Relaxed structures from a DFT study of a Ge dangling bond (backed by three Ge) near the interface of GeO2 on Ge(001)

They can include metastable forms and reference structures, such as a clean host or a free molecule. Learned potentials proposed many of the starting structures, and made any amorphous part.

A reaction's end (FGe124H6O63, net moment 1 μB), relaxed in r2SCAN:
194
Lattice="11.3532 0 0 0 11.3532 0 0.4811 -0.3806 28.5721" pbc="T T T"
O 5.123 4.699 0.051
H 4.435 9.327 0.109
O 5.822 0.515 0.604
O 3.439 2.557 0.846
O 8.576 8.22 0.821
H 10.888 5.599 0.978
F 1.639 4.602 1.123
Ge 2.051 7.515 1.229
Ge 7.221 1.365 1.306
Ge 9.766 9.466 1.319
Ge 2.008 1.674 1.428
Ge 4.357 3.954 1.464
Ge 10.142 4.391 1.518
Ge 3.896 9.203 1.514
Ge 7.428 7.11 1.673
Ge 2.747 5.486 2.442
Ge 0.207 2.812 2.731
Ge 0.213 8.393 2.663
Ge 3.033 11.182 2.731
Ge 8.62 11.195 2.662
Ge 5.959 2.781 2.873
Ge 5.709 8.316 2.923
Ge 8.7 5.571 3.05
Ge 10.106 1.281 4.058
Ge 4.498 1.252 4.156
Ge 1.583 4.205 4.2
Ge 4.3 6.777 4.176
Ge 10.218 7.022 4.247
Ge 7.194 9.85 4.157
Ge 1.536 9.859 4.172
Ge 7.26 4.162 4.376
Ge 3.044 2.733 5.554
Ge 8.741 2.675 5.62
Ge 2.999 8.377 5.561
Ge 8.693 8.453 5.572
Ge 0.123 11.26 5.591
Ge 0.222 5.586 5.696
Ge 5.785 5.574 5.71
Ge 5.864 11.244 5.666
Ge 1.585 1.33 6.968
Ge 10.127 4.136 7.037
Ge 7.279 7.019 7.005
Ge 4.408 9.802 7.006
Ge 10.08 9.847 7.042
Ge 7.298 1.3 7.06
Ge 4.416 4.109 7.082
Ge 1.623 7.013 7.077
Ge 2.992 -0.099 8.4
Ge 8.685 5.583 8.418
Ge 5.854 8.413 8.449
Ge 8.688 -0.108 8.509
Ge 0.202 2.728 8.457
Ge 5.863 2.71 8.478
Ge 3.015 5.561 8.501
Ge 0.157 8.416 8.461
Ge 7.279 4.178 9.845
Ge 1.602 9.838 9.839
Ge 4.404 1.293 9.852
Ge 10.137 1.318 9.889
Ge 1.59 4.139 9.91
Ge 4.459 6.989 9.887
Ge 10.086 6.98 9.867
Ge 7.247 9.825 9.904
Ge 0.209 -0.125 11.292
Ge 5.784 -0.117 11.299
Ge 3.03 2.715 11.321
Ge 8.715 2.79 11.261
Ge 5.862 5.552 11.308
Ge 11.504 5.568 11.299
Ge 3.029 8.439 11.276
Ge 8.674 8.391 11.314
Ge 7.213 1.394 12.582
Ge 1.637 1.255 12.733
Ge 4.437 4.154 12.746
Ge 1.598 7.01 12.651
Ge 7.245 6.972 12.739
Ge 10.143 9.807 12.692
Ge 10.112 4.162 12.756
Ge 4.391 9.836 12.783
Ge 8.636 -0.036 13.898
Ge 11.578 2.687 14.102
Ge 2.978 5.604 14.101
Ge 0.242 8.386 14.148
Ge 5.866 2.724 14.161
Ge 8.69 5.605 14.18
Ge 5.79 8.368 14.166
Ge 3.001 -0.115 14.296
Ge 7.324 9.862 15.324
Ge 10.07 1.246 15.382
Ge 1.637 4.122 15.505
Ge 7.27 4.171 15.582
Ge 4.278 7.024 15.634
Ge 10.189 6.965 15.585
Ge 4.535 1.268 15.666
Ge 1.564 9.779 15.747
Ge 9.173 8.948 16.592
Ge 10.893 10.772 16.746
Ge 8.954 2.878 16.802
Ge 6.04 -0.223 16.913
Ge 3.345 3.04 16.933
Ge 11.366 5.264 16.915
Ge 5.649 5.464 16.901
O 10.123 4.077 17.33
Ge 2.96 8.404 17.304
O 4.497 4.261 17.54
H 6.929 0.623 17.822
O 6.394 6.45 18.185
O 8.407 8.835 18.2
O 8.459 2.153 18.345
H 0.601 5.625 18.258
O 10.791 0.171 18.364
O 2.529 2.465 18.395
Ge 4.715 9.729 18.402
O 2.103 7.44 18.601
O 3.965 11.093 19.249
O 10.689 7.511 19.338
O 6.737 3.906 19.561
Ge 9.205 8.404 19.693
O 5.525 8.754 19.653
O 1.11 9.76 19.677
Ge 8.241 3.02 19.84
Ge 6.367 7.225 19.76
Ge 0.966 8.022 19.817
Ge 11.075 10.806 19.925
Ge 2.606 2.96 20.07
O 9.63 4.008 20.178
O 3.844 4.166 20.298
O 1.117 3.767 20.449
O 7.969 7.461 20.467
O 9.723 9.852 20.539
Ge 5.505 4.411 20.723
Ge 3.969 0.23 20.916
O 5.635 6.14 20.936
O 11.49 0.751 20.974
O 2.851 1.554 21.07
O 8.037 1.917 21.177
O 5.595 0.715 21.332
Ge 10.96 3.91 21.306
O 1.248 7.626 21.493
O 3.501 10.218 21.883
O 10.889 5.465 22.045
Ge 6.564 1.924 22.128
O 5.884 3.541 22.192
O 10.703 2.776 22.6
O 5.685 8.415 22.578
Ge 11.234 1.116 22.666
Ge 0.424 6.747 22.784
Ge 4.415 9.493 23.179
O 10.041 0.019 23.25
O 3.401 2.85 23.587
O 10.445 7.573 23.615
O 1.287 0.987 23.697
O 7.706 6.425 23.692
O 6.956 1.542 23.765
Ge 6.115 7.175 23.77
O 4.672 6.138 23.947
O 1.708 6.243 23.86
H 3.929 3.554 23.983
O 3.218 8.619 24.101
O 5.005 10.832 24.14
Ge 3.183 6.927 24.542
Ge 2.114 2.244 24.596
Ge 9.239 6.721 24.6
O 7.903 10.369 24.61
Ge 6.535 0.106 24.661
Ge 9.493 -0.248 24.898
O 1.011 3.558 24.897
O 10.045 5.229 25.047
O 6.024 8.229 25.179
O 10.437 9.817 25.575
H 9.454 1.011 25.738
O 2.851 1.526 26.009
Ge 11.23 4.318 25.97
O 8.733 7.612 26.033
O 6.396 0.678 26.308
O 3.079 6.682 26.268
O 1.681 10.242 26.45
Ge 7.091 8.007 26.532
O 10.389 2.999 26.78
O 0.462 7.759 26.81
Ge 11.524 9.471 26.868
Ge 2.671 0.168 27.077
O 0.799 5.155 27.198
O 6.378 6.613 27.302
Ge 1.712 6.656 27.403
O 6.929 9.46 27.487
O 4.193 10.742 27.467
O 8.201 4.428 27.598
Ge 5.933 10.926 27.571
Ge 9.357 3.232 28.195
Ge 6.984 5.402 28.421
O 10.835 9.898 28.427
O 1.796 0.68 28.502
O 8.55 1.678 28.482

A reaction's end (FGe124H6O63, net moment 1 μB), relaxed in r2SCAN:
194
Lattice="11.3532 0 0 0 11.3532 0 0.4811 -0.3806 28.5721" pbc="T T T"
O 4.981 4.871 0.118
H 4.342 9.239 0.062
O 5.777 0.589 0.593
O 3.153 2.839 0.807
O 8.542 8.239 0.798
Ge 7.202 1.379 1.32
Ge 2.008 7.439 1.313
Ge 9.721 9.483 1.321
Ge 1.97 1.651 1.419
Ge 4.268 4.038 1.507
Ge 10.221 4.411 1.505
Ge 3.857 9.164 1.492
Ge 7.433 7.111 1.669
Ge 0.191 2.773 2.73
Ge 0.172 8.416 2.662
Ge 3.052 11.186 2.697
Ge 8.585 11.202 2.662
Ge 5.91 2.806 2.827
Ge 2.934 5.632 2.759
Ge 5.723 8.355 2.872
Ge 8.77 5.618 3.011
Ge 10.064 1.28 4.082
Ge 1.519 9.894 4.145
Ge 4.487 1.268 4.154
Ge 1.546 4.199 4.202
Ge 7.176 9.866 4.182
Ge 7.267 4.179 4.307
Ge 4.384 6.911 4.287
Ge 10.213 7.066 4.282
Ge 3.018 2.729 5.537
Ge 8.707 2.699 5.599
Ge 2.95 8.431 5.583
Ge 8.669 8.47 5.581
Ge 0.111 11.269 5.588
Ge 0.196 5.59 5.689
Ge 5.815 5.553 5.711
Ge 5.844 11.265 5.662
Ge 1.567 1.339 6.973
Ge 10.098 4.145 7.035
Ge 7.267 7.034 7.018
Ge 4.394 9.828 7.02
Ge 10.065 9.858 7.048
Ge 7.283 1.316 7.059
Ge 4.397 4.105 7.067
Ge 1.603 7.01 7.079
Ge 2.972 -0.087 8.401
Ge 0.179 2.738 8.443
Ge 8.665 5.587 8.415
Ge 5.835 8.425 8.445
Ge 8.676 -0.092 8.497
Ge 5.846 2.717 8.467
Ge 3.01 5.569 8.484
Ge 11.493 8.417 8.452
Ge 7.261 4.181 9.843
Ge 1.586 9.839 9.835
Ge 4.39 1.302 9.851
Ge 10.125 1.326 9.886
Ge 1.577 4.144 9.895
Ge 4.448 6.992 9.884
Ge 10.069 6.984 9.864
Ge 7.236 9.837 9.898
Ge 8.7 2.792 11.249
Ge 0.196 -0.122 11.277
Ge 5.771 -0.111 11.287
Ge 3.016 2.722 11.307
Ge 5.848 5.555 11.298
Ge 11.49 5.57 11.281
Ge 3.016 8.441 11.261
Ge 8.659 8.398 11.301
Ge 7.198 1.399 12.577
Ge 1.586 7.01 12.635
Ge 1.625 1.258 12.722
Ge 4.423 4.157 12.74
Ge 10.1 4.162 12.744
Ge 7.233 6.974 12.73
Ge 10.129 9.814 12.682
Ge 4.38 9.836 12.773
Ge 8.623 -0.032 13.884
Ge 11.566 2.685 14.083
Ge 2.964 5.607 14.083
Ge 11.586 8.387 14.123
Ge 5.851 2.727 14.151
Ge 8.677 5.603 14.161
Ge 5.778 8.369 14.152
Ge 2.992 -0.115 14.28
Ge 7.319 9.858 15.31
Ge 10.061 1.245 15.371
Ge 1.631 4.116 15.486
Ge 7.264 4.168 15.575
Ge 4.269 7.018 15.624
Ge 10.186 6.959 15.557
Ge 4.524 1.264 15.66
Ge 1.56 9.768 15.731
Ge 9.168 8.932 16.567
Ge 10.886 10.753 16.711
Ge 8.955 2.882 16.79
Ge 3.333 3.036 16.92
Ge 11.364 5.264 16.887
Ge 5.637 5.458 16.888
Ge 6.039 11.127 16.898
O 10.117 4.088 17.323
Ge 2.956 8.398 17.298
O 4.488 4.254 17.531
H 6.926 0.622 17.807
H 0.603 5.646 18.223
O 6.369 6.452 18.174
O 8.418 8.8 18.181
O 10.789 0.137 18.335
O 8.474 2.167 18.343
O 2.501 2.483 18.384
Ge 4.718 9.724 18.39
O 2.111 7.435 18.607
O 3.976 -0.251 19.226
O 10.696 7.476 19.371
O 6.742 3.917 19.559
Ge 9.204 8.374 19.68
O 5.525 8.755 19.651
O 1.104 9.739 19.707
Ge 8.253 3.042 19.831
Ge 6.354 7.217 19.753
Ge 0.974 7.999 19.831
Ge 11.058 10.782 19.899
Ge 2.599 2.96 20.062
O 9.626 4.053 20.189
O 3.849 4.15 20.3
O 1.119 3.774 20.469
O 7.962 7.439 20.454
O 9.707 9.832 20.519
Ge 5.507 4.407 20.725
Ge 3.982 0.241 20.891
O 11.447 0.75 20.927
O 5.619 6.138 20.932
O 2.842 1.545 21.05
O 8.052 1.926 21.158
O 5.604 0.734 21.314
Ge 10.955 3.907 21.315
O 1.28 7.573 21.501
O 3.54 10.213 21.85
Ge 6.587 1.925 22.118
O 10.915 5.419 22.147
O 5.902 3.54 22.195
Ge 11.208 1.093 22.622
O 10.653 2.744 22.571
O 5.73 8.409 22.592
Ge 0.463 6.729 22.814
Ge 4.453 9.503 23.149
O 10.021 -0.002 23.233
O 1.282 0.933 23.608
O 3.402 2.789 23.612
O 10.487 7.57 23.644
O 7.019 1.516 23.742
O 7.736 6.442 23.76
Ge 6.146 7.205 23.824
O 1.733 6.258 23.935
O 4.701 6.18 24.031
H 3.89 3.465 24.1
O 3.239 8.651 24.067
O 5.057 10.836 24.107
Ge 2.097 2.154 24.57
Ge 9.276 6.755 24.644
Ge 3.209 6.982 24.585
Ge 6.583 0.096 24.653
O 7.952 10.355 24.678
Ge 9.557 -0.273 24.902
O 0.898 3.401 24.854
O 10.077 5.283 25.173
O 6.07 8.292 25.209
O 10.589 9.815 25.513
H 9.557 0.971 25.764
O 2.745 1.289 25.935
Ge 11.259 4.277 25.969
O 8.783 7.687 26.059
F 3.37 4.024 26.183
O 6.404 0.678 26.295
O 3.068 6.928 26.331
H 2.557 4.324 26.572
Ge 7.133 8.051 26.562
O 1.759 9.938 26.683
O 10.393 3.027 26.839
Ge 11.478 9.37 26.922
O 11.663 7.627 27.002
Ge 2.641 0.026 27.1
O 1.096 5.026 27.084
O 6.423 6.628 27.277
Ge 1.73 6.676 27.453
O 4.213 10.731 27.502
O 6.945 9.478 27.554
Ge 5.945 10.943 27.569
O 8.098 4.352 27.658
Ge 9.337 3.24 28.237
Ge 6.939 5.425 28.443
O 10.709 9.917 28.398
O 1.772 0.644 28.491
O 8.599 1.651 28.515

A reaction's end (FGe124H6O63, net moment 1 μB), relaxed in r2SCAN:
194
Lattice="11.3532 0 0 0 11.3532 0 0.4811 -0.3806 28.5721" pbc="T T T"
O 8.215 2.03 0
O 4.934 4.908 0.134
H 4.381 9.313 0.08
O 5.806 0.602 0.571
O 3.154 2.832 0.832
O 8.548 8.259 0.804
F 11.316 5.571 1.247
Ge 7.228 1.376 1.325
Ge 2.043 7.447 1.285
Ge 9.762 9.48 1.32
Ge 1.98 1.639 1.448
Ge 4.257 4.047 1.528
Ge 3.87 9.174 1.495
Ge 10.115 4.303 1.6
Ge 7.439 7.109 1.654
Ge 0.208 8.405 2.651
Ge 3.065 11.18 2.72
Ge 8.599 11.185 2.665
Ge 0.19 2.715 2.781
Ge 5.913 2.804 2.825
Ge 2.929 5.65 2.764
Ge 5.73 8.352 2.866
Ge 8.706 5.611 3.064
Ge 10.057 1.252 4.114
Ge 4.495 1.268 4.161
Ge 1.542 4.206 4.202
Ge 1.52 9.888 4.154
Ge 7.186 9.854 4.18
Ge 7.236 4.165 4.344
Ge 4.391 6.909 4.289
Ge 10.227 7.056 4.264
Ge 3.017 2.731 5.537
Ge 8.701 2.691 5.618
Ge 2.956 8.428 5.587
Ge 8.68 8.456 5.575
Ge 0.112 11.254 5.607
Ge 0.191 5.585 5.695
Ge 5.799 5.551 5.735
Ge 5.852 11.257 5.664
Ge 1.569 1.337 6.976
Ge 10.097 4.141 7.044
Ge 7.272 7.029 7.021
Ge 4.397 9.825 7.024
Ge 7.281 1.306 7.071
Ge 4.386 4.102 7.082
Ge 1.604 7.006 7.081
Ge 10.066 9.842 7.057
Ge 2.975 -0.089 8.404
Ge 0.18 2.735 8.448
Ge 8.665 5.583 8.423
Ge 5.839 8.422 8.448
Ge 8.677 -0.101 8.505
Ge 5.843 2.711 8.474
Ge 3.003 5.566 8.495
Ge 0.143 8.409 8.46
Ge 7.26 4.177 9.848
Ge 1.587 9.836 9.84
Ge 4.389 1.298 9.858
Ge 10.126 1.322 9.89
Ge 1.573 4.142 9.905
Ge 4.449 6.99 9.888
Ge 10.071 6.979 9.872
Ge 7.236 9.832 9.905
Ge 0.197 -0.125 11.283
Ge 5.772 -0.114 11.293
Ge 3.015 2.72 11.312
Ge 8.701 2.79 11.253
Ge 5.848 5.553 11.303
Ge 11.489 5.567 11.292
Ge 3.018 8.44 11.266
Ge 8.66 8.395 11.306
Ge 7.199 1.398 12.581
Ge 1.586 7.01 12.643
Ge 1.625 1.257 12.726
Ge 4.421 4.156 12.743
Ge 7.235 6.972 12.734
Ge 10.128 9.812 12.687
Ge 10.099 4.161 12.752
Ge 4.381 9.835 12.778
Ge 8.624 -0.033 13.888
Ge 11.567 2.685 14.089
Ge 2.964 5.606 14.089
Ge 11.584 8.388 14.131
Ge 5.85 2.727 14.153
Ge 8.679 5.605 14.169
Ge 5.782 8.369 14.155
Ge 2.991 -0.116 14.283
Ge 7.318 9.86 15.316
Ge 10.062 1.244 15.373
Ge 1.629 4.118 15.494
Ge 7.26 4.17 15.575
Ge 4.272 7.019 15.624
Ge 10.184 6.963 15.57
Ge 4.523 1.265 15.661
Ge 1.558 9.773 15.734
Ge 9.169 8.942 16.577
Ge 10.889 10.764 16.726
Ge 8.948 2.88 16.783
Ge 6.033 -0.226 16.904
Ge 3.335 3.037 16.922
Ge 11.359 5.262 16.897
Ge 5.639 5.461 16.891
O 10.106 4.087 17.32
Ge 2.955 8.397 17.289
O 4.492 4.253 17.532
H 6.918 0.62 17.816
H 0.592 5.625 18.24
O 6.372 6.45 18.183
O 8.41 8.823 18.189
O 8.467 2.158 18.335
O 10.8 0.155 18.351
O 2.515 2.477 18.391
Ge 4.708 9.725 18.392
O 2.105 7.419 18.584
O 3.961 11.094 19.239
O 10.685 7.482 19.348
O 6.751 3.919 19.559
Ge 9.205 8.39 19.681
O 5.515 8.754 19.652
O 1.115 9.728 19.672
Ge 8.258 3.032 19.824
Ge 6.359 7.225 19.756
Ge 0.969 7.991 19.803
Ge 11.084 10.782 19.905
Ge 2.615 2.97 20.063
O 9.643 4.024 20.18
O 3.856 4.173 20.292
O 1.133 3.776 20.476
O 7.964 7.458 20.46
O 9.728 9.838 20.525
Ge 5.516 4.413 20.72
Ge 3.982 0.238 20.901
O 5.641 6.141 20.944
O 11.517 0.721 20.955
O 2.875 1.569 21.069
O 8.054 1.919 21.153
O 5.613 0.705 21.323
Ge 10.965 3.896 21.314
O 1.266 7.575 21.476
O 3.514 10.233 21.88
Ge 6.587 1.918 22.108
O 10.899 5.419 22.124
O 5.892 3.529 22.185
Ge 11.243 1.083 22.641
O 10.682 2.73 22.575
O 5.702 8.425 22.579
Ge 0.442 6.735 22.788
O 10.063 -0.024 23.238
Ge 4.435 9.512 23.169
O 3.418 2.822 23.622
O 10.463 7.579 23.607
O 1.301 0.957 23.669
O 7.011 1.525 23.737
O 7.718 6.442 23.711
Ge 6.127 7.195 23.782
O 1.715 6.268 23.901
H 3.926 3.535 24.028
O 4.683 6.164 23.975
O 3.232 8.648 24.094
O 5.042 10.841 24.134
Ge 6.581 0.102 24.644
Ge 2.098 2.217 24.584
Ge 9.255 6.751 24.604
Ge 3.197 6.965 24.56
O 7.942 10.352 24.634
O 0.958 3.513 24.834
Ge 9.547 -0.286 24.895
O 10.049 5.273 25.113
O 6.044 8.262 25.185
O 10.514 9.78 25.549
H 9.535 0.969 25.742
O 2.773 1.504 26.03
Ge 11.261 4.325 25.952
O 8.755 7.653 26.036
O 6.434 0.687 26.288
O 3.102 6.771 26.295
Ge 7.11 8.034 26.537
O 1.725 10.14 26.516
O 10.377 3.04 26.775
O 11.787 7.704 26.944
Ge 11.529 9.427 26.901
Ge 2.656 0.135 27.09
O 0.945 5.078 27.143
O 6.409 6.618 27.273
Ge 1.752 6.626 27.437
O 6.928 9.472 27.516
O 4.211 10.782 27.469
O 7.985 4.243 27.639
Ge 5.95 10.951 27.555
Ge 9.342 3.257 28.179
H 9.928 5.896 28.195
Ge 6.922 5.41 28.436
O 10.788 9.921 28.413
O 1.781 0.638 28.52

A reaction's end (FGe124H6O63, net moment 1 μB), relaxed in r2SCAN:
194
Lattice="11.3532 0 0 0 11.3532 0 0.4811 -0.3806 28.5721" pbc="T T T"
O 8.307 1.856 0.006
H 4.324 9.238 0.054
O 4.775 5.149 0.223
O 5.823 0.521 0.592
O 3.166 2.841 0.804
O 8.603 8.222 0.764
Ge 7.242 1.324 1.32
Ge 2.022 7.399 1.303
Ge 9.786 9.51 1.323
Ge 1.97 1.668 1.427
Ge 4.233 4.074 1.526
Ge 10.222 4.4 1.464
Ge 3.84 9.156 1.485
Ge 7.414 7.107 1.66
Ge 0.18 2.776 2.732
Ge 0.201 8.397 2.662
Ge 3.052 11.189 2.69
Ge 8.589 11.169 2.693
Ge 5.936 2.816 2.763
Ge 2.902 5.618 2.814
Ge 5.719 8.37 2.861
Ge 8.779 5.612 2.983
Ge 4.504 1.285 4.121
Ge 10.078 1.265 4.086
Ge 1.531 9.89 4.146
Ge 1.517 4.186 4.233
Ge 7.179 9.843 4.202
Ge 7.276 4.174 4.282
Ge 4.395 6.906 4.286
Ge 10.208 7.061 4.272
Ge 3.025 2.722 5.532
Ge 8.709 2.694 5.588
Ge 2.964 8.43 5.583
Ge 8.672 8.452 5.593
Ge 0.121 11.257 5.594
Ge 5.826 5.541 5.702
Ge 0.178 5.591 5.703
Ge 5.844 11.277 5.65
Ge 1.578 1.332 6.973
Ge 10.089 4.139 7.041
Ge 7.269 7.018 7.024
Ge 4.4 9.835 7.017
Ge 7.286 1.317 7.054
Ge 4.401 4.102 7.062
Ge 1.606 7.01 7.076
Ge 10.069 9.851 7.052
Ge 2.978 -0.091 8.407
Ge 0.184 2.735 8.439
Ge 8.664 5.578 8.428
Ge 5.84 8.424 8.441
Ge 8.679 -0.092 8.495
Ge 5.849 2.715 8.466
Ge 3.014 5.567 8.48
Ge 0.147 8.414 8.455
Ge 1.589 9.837 9.841
Ge 4.395 1.301 9.853
Ge 10.129 1.325 9.885
Ge 1.58 4.144 9.893
Ge 7.26 4.176 9.852
Ge 4.45 6.993 9.882
Ge 10.075 6.98 9.867
Ge 7.241 9.835 9.896
Ge 0.198 -0.122 11.281
Ge 5.777 -0.113 11.288
Ge 3.019 2.723 11.306
Ge 8.706 2.791 11.253
Ge 5.848 5.555 11.301
Ge 11.497 5.569 11.286
Ge 3.02 8.438 11.266
Ge 8.664 8.397 11.3
Ge 7.205 1.396 12.579
Ge 1.59 7.009 12.644
Ge 1.628 1.26 12.722
Ge 4.423 4.157 12.742
Ge 10.105 4.163 12.749
Ge 7.238 6.975 12.73
Ge 10.131 9.812 12.685
Ge 4.386 9.836 12.774
Ge 8.627 -0.034 13.89
Ge 5.856 2.727 14.148
Ge 11.572 2.687 14.089
Ge 2.968 5.605 14.093
Ge 11.586 8.389 14.131
Ge 8.683 5.607 14.165
Ge 5.787 8.371 14.153
Ge 2.995 -0.114 14.278
Ge 7.322 9.861 15.32
Ge 10.066 1.245 15.374
Ge 1.632 4.117 15.5
Ge 7.264 4.17 15.572
Ge 4.28 7.021 15.624
Ge 10.186 6.964 15.57
Ge 4.529 1.264 15.655
Ge 1.561 9.777 15.732
Ge 9.173 8.944 16.581
Ge 10.893 10.767 16.731
Ge 8.95 2.879 16.785
Ge 6.033 -0.226 16.907
Ge 3.345 3.033 16.92
Ge 11.359 5.263 16.899
Ge 5.645 5.461 16.892
O 10.109 4.085 17.322
Ge 2.961 8.402 17.284
O 4.495 4.255 17.531
H 6.919 0.623 17.816
H 0.588 5.627 18.244
O 6.388 6.434 18.189
O 8.414 8.821 18.193
O 8.465 2.153 18.334
O 10.807 0.161 18.355
O 2.548 2.451 18.393
Ge 4.713 9.721 18.398
O 2.106 7.424 18.573
O 3.963 11.081 19.256
O 10.693 7.488 19.351
O 6.734 3.893 19.561
Ge 9.211 8.393 19.686
O 5.515 8.739 19.652
O 1.12 9.735 19.67
Ge 8.247 3.02 19.827
Ge 6.367 7.215 19.76
Ge 0.978 7.997 19.8
Ge 11.089 10.787 19.91
Ge 2.619 2.962 20.061
O 9.626 4.021 20.177
O 3.845 4.18 20.299
O 1.116 3.753 20.426
O 7.97 7.46 20.465
O 9.732 9.844 20.527
Ge 5.509 4.401 20.727
Ge 3.981 0.228 20.917
O 11.523 0.723 20.965
O 5.657 6.128 20.952
O 2.888 1.572 21.081
O 8.05 1.91 21.161
O 5.615 0.682 21.345
Ge 10.966 3.901 21.291
O 1.293 7.58 21.468
O 3.5 10.233 21.905
Ge 6.584 1.904 22.119
O 10.912 5.438 22.069
O 5.878 3.51 22.19
Ge 11.239 1.1 22.647
O 10.699 2.755 22.57
O 5.686 8.415 22.576
Ge 0.451 6.737 22.768
O 10.041 0.009 23.237
Ge 4.425 9.5 23.184
O 3.325 2.921 23.622
O 10.467 7.598 23.558
O 1.284 0.98 23.69
O 7.718 6.445 23.7
O 6.999 1.515 23.753
Ge 6.118 7.178 23.769
O 1.711 6.252 23.889
H 3.866 3.599 24.045
O 4.675 6.142 23.964
O 3.227 8.629 24.112
O 5.044 10.821 24.155
Ge 2.062 2.248 24.615
Ge 9.265 6.782 24.571
Ge 3.19 6.94 24.557
O 7.953 10.338 24.637
Ge 6.587 0.081 24.653
Ge 9.551 -0.278 24.897
O 0.886 3.483 24.947
O 10.082 5.316 25.068
O 6.018 8.236 25.18
O 10.575 9.816 25.524
H 9.52 0.967 25.759
O 2.827 1.492 25.997
Ge 11.185 4.347 26.028
O 8.78 7.762 25.953
O 6.457 0.64 26.309
O 3.087 6.712 26.291
Ge 7.125 8.005 26.496
O 1.767 10.133 26.527
O 10.203 3.103 26.78
O 0.454 7.712 26.943
Ge 11.561 9.438 26.887
Ge 2.679 0.148 27.084
O 6.565 6.481 27.132
O 0.913 5.053 27.23
Ge 1.743 6.603 27.443
O 6.892 9.39 27.538
O 4.217 10.782 27.502
Ge 5.959 10.903 27.567
O 7.705 3.91 27.97
F 9.71 5.936 27.963
Ge 9.274 3.163 28.274
H 9.599 6.818 28.388
O 10.801 9.918 28.4
O 1.778 0.671 28.491
Ge 6.885 5.385 28.461
